Simulation summary

compound, system, theory, remark, C 1s BE shift from C attached to 3 H and one N in TDMAHf vapor [eV]
α-cristobalite SiO2(101) with 4.9 Q³ silanols/nm², "C atom (in C6H18HfMgN3O; bonded to 3 H and N; one of 6 alike) of the adsorbed product of the step Mg-O-H* + Hf(NMe2)4 → Mg-O-Hf(NMe2)3* + HNMe2 (earlier: MgCp2 binds at O-H and loses Cp as CpH, then H2O replaces the grafted group's Cp with OH, releasing CpH), at a coverage of 0.61/nm²", HSE06 ΔSCF on r2SCAN+rVV10 geometries, not checked against measurements; the product may have lower forms, 0.47